* Sc2YN3 [C2/c], C_N (site 2 of 2), 16.7% C-doped: DFT-r2SCAN cell parameter a 5.728 Å, unit cell dimension b 9.957 Å, lattice constant c 5.716 Å, average distance from the dopant site to its 6 nearest neighbors 2.367 Å, lattice volume change on a per-atom basis 1.981 %
* GaAlO3 [Cm], neutral O vacancy (next to 3 Al), 30-atom cell, from the pure elements: SevenNet-0 (machine-learned potential) formation energy 7.1 eV
* Al2GaAs2Sb [P3m1], (11-20) facet, 8.3-Å-thick slab: PET-OMat-S+D3(BJ) (machine-learned potential) surface energy 0.8 J m-2
* Sb2Se2Te [R3m], freestanding sheet, 2L: DFT (LDA) (remark: doubtful) electron affinity (EA) 5.2 eV
* ZrHfCo4Si3Ge [Amm2]: MACE-MPA-0 (machine-learned potential) polycrystalline shear wave velocity 3.381 km s⁻¹, elastic-constant Debye temperature TD 468.1 K
* Ta2LuLaO8 [P2]: HSE06@PBE computed band gap 5.9 eV
* In3AlAs2Sb2 [Fmm2]: r2SCAN+D3(BJ) (remark: doubtful: it includes the strain energy of another functional's geometry) ΔE_mix vs. P-4m2 In2AsSb and P-4m2 Al2AsSb 1.685 meV atom⁻¹
* Co3Fe, (001) slab, ≈8-Å-thick layer, film plane {111} in the underlying cubic frame, outermost Fe exchanged for Mn: vdW-DF-cx electron work function 4.8 eV
* PbCdMg10 [P-62m], (10-10) facet, 4.8-Å-thick slab: DFT-PBEsol avg. NN distance rNN 3.084 Å, height difference between the highest and lowest nuclei in the film 3.178 Å, minimum interatomic distance 3.049 Å
* C11b tungsten disilicide, (001) facet, 11.8-Å-thick slab: DFT-PBEsol (remark: doubtful: it includes the strain energy of another functional's geometry) surface energy 2.8 J m-2
* TiNiSi2 [Pmn21], (100) surface, 7.6 Å film: DFT-r2SCAN electron work function 4.4 eV
* W3Se5S, sheet: HSEsol (remark: doubtful: it includes the strain energy of another functional's geometry) E_mix (reference: WSe2 and WS2 sheets of the same type) 0.471 meV atom⁻¹